K2HfF4BrCl in #8
functional: DFT (r2SCAN)
remark: doubtful: the cell and its end members may not have kept one structure
ΔE_mix vs. C2/m K2HfF4Cl2 and C2/m K2HfF4Br2: 1.434 meV/atom

Mg2Cd2STe3 in #8, P = 0.5 GPa
functional: hybrid DFT (HSE06)
calculated lowest direct bandgap: 2.083 eV